First-principles data

GGA-PBEsol run on O at the coincidence-site interface joining Ir(111) to TiN(001), 1.02 nm² of interface per solute atom, surface cell ratio 16:11, relative rotation 4.3°, residual TiN strain 3.6% / 0.3% (remark: the same calculation in r2SCAN missed its lab check; an idealized interface, with no sites tried inside the TiN) finished: Rice-Wang change in work of separation per solute atom, solute on the TiN fracture surface (negative if embrittling) = -2.09 eV
r²SCAN+rVV10 run on metal–ferroelectric–metal stack (P4mm BaTiO3 (001) film, NiAl (001) electrodes with Ni termination, short-circuited), 16 cation planes thick, ending in TiO2 below and BaO above, CsCl-type NiAl strained to fit the film, abrupt single-domain model, polarized toward the top interface, reached by spontaneous reversal from the opposite polarity, planes counted from the interface that the polarization points away from (remark: not checked against measurements) finished: average Bader charge of the cations in cation plane 13 = 2.29 e, average Bader charge of the cations in cation plane 14 = 1.56 e, average Bader charge of the cations in cation plane 15 = 2.27 e, average Bader charge of the cations in cation plane 16 = 1.48 e
ωB97M-V//ωB97X-D3(BJ) run on Fe(CO)3(NH3) + CO dissociation channel of the isolated Fe(CO)4(NH3) molecule (remark: not checked against measurements; the double hybrid and the other functionals disagree) finished: ΔE_diss(0 K) = 0.94 eV
ωB97X-D3(BJ) run on gaseous Zn(OH)(acac)⁺, doublet, cation of: (acetylacetonato)(hydroxo)zinc finished: distance from the Zn centre to the nearest ligand O atom = 1.763 Å, longest Zn–O distance from the central atom to a ligand = 2.010 Å, minimum bond angle θ(O–Zn–O) = 89 °, largest ∠O–Zn–O = 144 °
optB88-vdW//r²SCAN+rVV10 run on H-terminated 4H-SiC(0001) (one H per surface Si atom), tetrakis(dimethylamido)hafnium adsorbed, 0.98 nm² periodic slab model (remark: not checked against measurements; on the hexagonally stacked one of this polytype's two terraces) finished: ΔE_ads for the molecularly adsorbed state (negative = stable) = -0.83 eV
HSE06 on r²SCAN+rVV10 geometries run on anatase-phase TiO2/SiO2 superlattice with (001) interfaces, 2 + 2 cation planes per period, cell relaxed to zero stress, P21/m (remark: not checked against measurements) finished: computed band gap Eg = 3.8 eV
HSE run on Ga dangling bond back-bonded to three N atoms near the Al2SiO5/GaN(0001) interface, 0.8 Å into the GaN from its (0001) gallium-face interface with Al2SiO5 (interface 1) (remark: one site in one model; this method missed its lab check) finished: isotropic Ga-69 hyperfine coupling constant of the atom with the largest spin density, charge state 0 = 3232.3 MHz
r²SCAN+rVV10 run on La,Sc-codoped polar orthorhombic (Pca2_1) HfO2 with La on 6.25% and Sc on 6.25% of the cation sites and compensating vacancies on 3.12% of the O sites, zero stress, single Hf28La2Sc2O62 SQS, homogeneous polarization switching via the tetragonal phase (remark: the tetragonal structure is no minimum here, so the path may pass by others) finished: mean anion shift relative to the cation sublattice = 0.498 Å, effective charge per anion over the polarization reversal path = -1.95 e
PBEsol on HSE06 geometries run on low quartz (silica), tin-on-silicon substitution paired with a carbon-on-oxygen substitution, charge -1, spin 1/2, about C1 symmetry, nucleus: Sn with 3 O at 1.96 Å and 1 C at 2.02 Å, part of the defect, 2.02 Å from the atom with the most spin finished: ∫(ρ↑ − ρ↓) dV over the atom's Voronoi cell = 0.026 electrons
transition-state theory on r²SCAN+rVV10 run on amorphous MoO3 with 4.1 OH/nm² (model of the native oxide on Mo), reaction [C4H9O3P]H* + HfCl4 → [C4H9O3P]HfCl3* + HCl at a full inhibitor layer of butylphosphonic acid (bound by BuPO3H2 + OH* → PC4H10O3* + H2O; 3.4 per nm²), lateral cell area 1.46 nm², under 10 Pa of gas (remark: not checked against measurements; from a constrained structure, not a true saddle; one patch of a glass that a learned potential made; with estimated vibrations) finished: log10 of the reactive sticking probability at 250 °C = 0.0
RPBE//rev-vdW-DF2 run on CH3C(C)CCH2* fragmentation step giving CH3CC* + CH2C* on an Ru(0001) slab (remark: not checked against measurements) finished: ΔE_rxn (species adsorbed separately) = -0.22 eV
r²SCAN with semicore states run on amorphous In-Ga-Zn oxide (In:Ga:Zn = 4:2:3), O atom (bonded to 2 In and 1 Ga at 1.86 to 2.19 Å), defect-free, quenched sample 6 (remark: such values missed their lab check; a learned potential made the glass) finished: nuclear quadrupole coupling constant C_Q of ¹⁷O = 4.15 MHz
HSE06-D3(BJ) on r²SCAN+rVV10 geometries run on stack of two oppositely oriented HfSe2 monolayers in the AbC CbA arrangement, at 1 GPa vertical pressure, sites listed from the bottom up, capitals for anions (remark: not checked against measurements; sensitive to the layer spacing, which this method didn't relax) finished: total energy (enthalpy) minus that of the AbC AcB stacking = 151.07 meV per unit cell
GGA-PBEsol run on Si(110):H with one H on every atop site, band of the symmetric C-H stretch of CH3 bonded to Si (3 modes per cell) at the reacting site after the step Si-H* + SiMe3(NMe2) → Si-SiMe3* + HNMe2, slab model with a cell area of 1.3 nm² (remark: not checked against measurements; the product may have lower forms; rough, from few k-points) finished: total in-plane IR intensity per cell (both components added) = 10 km/mol
LAK on r²SCAN geometries run on InGaZnO4 in a low-density amorphous state at 4.75 g/cm³, Zn atom (bonded to 4 O; 3.83 Å from the defect) at interstitial H (charge -1; as H on metal; nearest metals Ga at 1.6 Å, Zn at 2.4 Å, Ga at 3.3 Å, Zn at 3.4 Å and Zn at 3.5 Å) (remark: such values missed their lab check; a learned potential made the glass; usually not the lowest form at this charge) finished: ⁶⁷Zn C_Q = 24.5 MHz
PBE0-D3(BJ)//ωB97X-D3(BJ) (ωB97X-V for some structures) run on gas-phase oxidative addition Ru(cymene) + H2O → RuH(cymene)(OH), cymene: p-cymene (remark: the same calculation in ωB97M-V missed its lab check on transition metals' reaction enthalpies) finished: molar reaction enthalpy ΔrH at T = 298 K = -158.5 kJ mol⁻¹
LDA on r²SCAN+rVV10 geometries run on Cr(001)/P4mm-PbTiO3(001)/Cr(001) junction in short circuit, thickness 17 cation planes, terminated by TiO2, body-centered cubic chromium strained to match the ferroelectric, abrupt junctions, single-domain state (remark: not checked against measurements; carriers spilled into the film in r2SCAN+rVV10, so barriers and fields reflect a pinned band edge, not the interface) finished: Ez in the film (+z along the out-of-plane polarization) = -1.3 MV/cm
HSE run on an adatom of S on free-standing monolayer MoS2 (2H) under 4% biaxial tension finished: favored charge state with the Fermi energy at the gap centre = 0.00 e, unique stable charge state = 0.00 e
GGA-PBEsol run on vacancy-compensated Bi-doped Pca2₁ ZrO2, Bi on 6.25% of cation sites and vacancies on 1.56% of O sites, zero external stress, one special quasi-random Zr30Bi2O63 cell, domain-wall-free switching with interchange of the spacer and polar layers (remark: not checked against measurements) finished: energy barrier for polarization reversal = 38.9 meV per formula unit, energy offset of the reversed-polarization state from the starting state, without dopant migration = 24.6 meV per formula unit, spontaneous polarisation along c, taken as half the switched charge = 47.2 μC cm⁻²
HSE06-D3(BJ) on r²SCAN+rVV10 geometries run on one HF molecule on free-standing monolayer h-BN with a triangular nine-atom hole (six B and three N) whose 9 rim atoms each carry one H, at the TS for diffusion through the layer (remark: a lower path may be missing) finished: computed band gap at Γ for a periodic sheet of 96 atoms = 5.19 eV
RPBE on r²SCAN+rVV10 geometries run on one Li atom on a free-standing 1H-MoS2 sheet with an isolated Mo vacancy (remark: the same calculation in r2SCAN+rVV10 missed its lab check) finished: maximum binding energy over all sites, relative to the free atom (positive = bound) = 3.97 eV, energy at the penetration transition state, referenced to the free atom = -3.30 eV, energy at the most stable site relative to an adatom on the pristine sheet = -2.57 eV, ΔETS for passing through the sheet (ref. adatom on pristine sheet) = -1.89 eV
PBE0-D3(BJ)/SMD//B3LYP-D4 run on the aqueous cleavage of the Si-O bond of Si(OH)3-OAl(OH)3⁻ (a cluster model of a silicate of Al) by HF, 3 further explicit waters, etchant at 1 mol/L, associative path (remark: this method missed its lab check; includes the metal's uptake of water; the metal may hold too few waters; forms with a further bridge, which can be much lower, were left out) finished: Gibbs free energy of the reactant complex relative to the separated reactants at 25 °C = -8.4 kJ mol⁻¹, ΔG of TS1 for Si-F bond formation at 25 °C with respect to the separate reactants = 43.9 kJ mol⁻¹, Gibbs free energy of the first intermediate (adduct) relative to the separated reactants at 25 °C = 38.9 kJ mol⁻¹, Gibbs free energy change from the isolated reactants to the second transition state (involving 2 H transfers) at 25 °C = 55.7 kJ mol⁻¹, Gibbs free energy of the second intermediate (adduct) relative to the separated reactants at 25 °C = 19.7 kJ mol⁻¹, free energy of the third transition state (Si-O bond breaking) with respect to the isolated reactants at 25 °C = 25.3 kJ mol⁻¹
ωB97M-V/SMD//B3LYP-D4 with no outer waters run on aqueous [GeCl3(OH)2]⁻, trigonal bipyramidal, singlet finished: net atomic charge of germanium from intrinsic atomic orbitals = 1.34 e, mean partial charge per chlorine ligand in the intrinsic atomic orbital basis = -0.47 e, mean IAO partial charge on the OH ligands = -0.46 e, most positive H atomic charge (IAO) = 0.401 e
ωB97M(2)//PBE0-D3(BJ) run on gas-phase reaction Ir(MeCp)(chd) + H2 → IrH(chd) + MeCpH, chd: 1,3-cyclohexadiene (remark: not checked against measurements; the saddle lies below the separated products; oxidative addition wasn't searched) finished: one-step activation enthalpy at 298 K relative to the separated reactants = 160.7 kJ mol⁻¹
HSE06 (partly with r²SCAN force constants) + T-matrix and Boltzmann transport run on hexagonal gallium nitride, niobium-on-gallium substitution, defects of charge +2 at 1×10²⁰ cm⁻³, no scattering by free electrons or holes, mean over crystal directions (remark: the same calculation in r2SCAN missed its lab check on dopants that give free carriers; the defect's scattering is probably a little low; from a small supercell, whose images affect the defect strongly) finished: κph at T = 200 K = 240 W/m-K, κph at T = 400 K = 116 W/m-K, κph at T = 600 K = 79.1 W/m-K
scalar-relativistic r²SCAN run on H + Sn system (two neutral atoms in free space), H → Sn (at rest), vs. E_lab, classical scattering on the repulsive part of V(r), lowest state found (remark: not checked against measurements) finished: Sn at 101 eV = 1.92 eV Å², Sn at 303 eV = 2.72 eV Å², Sn at 1008 eV = 3.36 eV Å², Sn at 3025 eV = 3.23 eV Å²
rev-vdW-DF2 run on reaction RhO(MeCp)* → RhO* + (MeCp)* on Rh(111) (remark: this method missed its lab check; close to its periodic image, so may depend on the cell's size; DFT didn't follow the whole path) finished: barrier height from the adsorbed reactant to the transition state = 0.70 eV
PBE0-D3(BJ)//ωB97X-D3(BJ) run on gas-phase reaction HfCl4 + Si(OOH)(OSiH3)3 → Hf(OOSi(OSiH3)3)Cl3 + HCl, second reactant: a molecular model of a hydroperoxide; surface modeled: silica (remark: not checked against measurements; the new group bends back onto the metal, which a surface may not allow) finished: molar reaction enthalpy ΔrH at T = 298 K = -25.7 kJ mol⁻¹
PBEsol (partly with r²SCAN force constants) + T-matrix and Boltzmann transport run on cubic diamond (carbon), substitutional lanthanum, net charge +1 per defect, number density 1 x 10^20/cm^3, scattering by free charge carriers excluded (remark: the same calculation in r2SCAN missed its lab check on dopants that give free carriers; from a small supercell, whose images affect the defect strongly) finished: κph at T = 200 K = 514 W/m-K, κph at T = 400 K = 348 W/m-K, κph at T = 600 K = 320 W/m-K
scalar-relativistic MP2 run on Ne + Ba system (two neutral atoms in free space), lowest potential curve found, separated-atom asymptote set to zero (remark: not checked against measurements) finished: interaction energy at a separation of 2 Å = 2.415 eV, interaction energy at a separation of 2.2 Å = 1.186 eV, interaction energy at a separation of 2.4 Å = 0.626 eV, interaction energy at a separation of 2.6 Å = 0.372 eV, interaction energy at a separation of 2.8 Å = 0.248 eV, interaction energy at a separation of 3 Å = 0.178 eV
r²SCAN+rVV10 run on pseudomorphic V on Ni(110), 3 monolayers finished: surface work function = 4.09 eV, minimum first-layer–substrate Ni distance = 2.46 Å, Bader partial charge per atom in the first layer = 0.56 e, unsigned Hirshfeld spin moment per atom in the outermost layer = 1.30 Bohr magnetons, top-layer d-band center, εd − EF = 0.64 eV
r²SCAN ΔSCF on r²SCAN+rVV10 geometries run on bare h-La2O3(0001), surface O atom (bonded to La, and to Mo of the adsorbate; 1.8 Å above the adsorbate-free surface's top heavy atom) beside the adsorbed product of the step MoO2Cl2 → MoO2Cl* + Cl*, adsorption density 0.83 nm⁻² (remark: its lab check passed, but had no case like this; the product may have lower forms; a little less sure, as it converged slowly) finished: O 1s binding energy (referenced to the vacuum level of the adsorbate-free surface, calibrated to one measured line) = 534.35 eV